Computed values

| Formula | Symmetry | System | Theory | Remark | Result |
|---|---|---|---|---|---|
| Sr-Pt-Ga compound SrPtGa3 | I4mm | at 5 gigapascals | GGA-PBEsol | - | density of states within about 0.2 eV of the Fermi level 0.393 states/eV per atom |
| Zr-Pt-Al compound Zr2PtAl3 | Cmmm | - | r²SCAN | - | density of states within about 0.2 eV of the Fermi level 0.551 states/eV per atom |
| Fe-Ga compound Fe7Ga | I4/mmm | -1.5% isotropic strain within the (110) plane | r²SCAN | - | density of states within about 0.2 eV of the Fermi level 0.490 states/eV per atom; spin polarisation near the Fermi level -36.59 %; largest spin moment on one atom 2.703 μB; energy relative to the unstrained cell 1.649 meV/atom; mean in-plane stress, positive in tension -1.947 GPa |
| CaTiB4 | P6/mmm | - | r2SCAN+rVV10 | - | density of states within about 0.2 eV of the Fermi level 0.305 states/eV per atom; Drude plasma energy (mean over directions) 4.478 eV; Drude plasma energy (in the basal plane) 4.871 eV; Drude plasma energy (along c) 3.565 eV; resistivity times mean free path, ρλ (mean over directions) 12.66 10⁻¹⁶ Ω m²; resistivity times mean free path, ρλ (in the basal plane) 10.90 10⁻¹⁶ Ω m² |
| Pt4NbV3 | I4/mmm | - | HSE12 | - | density of states within about 0.2 eV of the Fermi level 0.431 states/eV per atom |
| Ag-Y-Al compound AgYAl4 | Immm | in the MgYAl4 lattice | WC | - | density of states within about 0.2 eV of the Fermi level 0.433 states/eV per atom |
| Pt-Zn-Ga compound Pt2ZnGa2 | P-3m1 | - | r2SCAN+D3(BJ)-ATM+SOC | - | density of states within about 0.2 eV of the Fermi level 0.276 states/eV per atom |
| Pd-Au-In compound PdAuIn2 | P-3m1 | - | LDA+SOC | - | density of states within about 0.2 eV of the Fermi level 0.422 states/eV per atom; mean Fermi velocity 8.879 10⁵ m/s |
| barium palladium gold phosphide (Ba2PdAuP2) | P-6m2 | at 4 gigapascals | LDA | doubtful: the average over energy may be far from the value at the Fermi level itself, and can even change the other way | density of states within about 0.2 eV of the Fermi level 0.236 states/eV per atom |
| hafnium indium sulfide (HfInS) | P4/nmm | - | HSEsol+SOC | - | density of states within about 0.2 eV of the Fermi level 0.288 states/eV per atom |
| Mo-Ni compound MoNi5 | Cmmm | at 2 gigapascals | r²SCAN | - | density of states within about 0.2 eV of the Fermi level 0.868 states/eV per atom |
| vanadium tungsten germanide (V6WGe) | Pm-3 | - | GGA-PBEsol | - | density of states within about 0.2 eV of the Fermi level 0.832 states/eV per atom; shear modulus (Hill average) 83.33 GPa; Young's modulus (Hill average) 220.5 GPa; elastic constant C11 318.1 GPa; elastic constant C12 152.2 GPa; elastic constant C44 83.57 GPa |